First-principles data

Crystal, Symmetry, Case, Functional, Directionally averaged hole effective mass (harmonic mean) [mₑ]
demicheleite-(Cl) (BiSCl), "Pnma, No. 62", at a pressure of 1.5 GPa, LDA, 0.653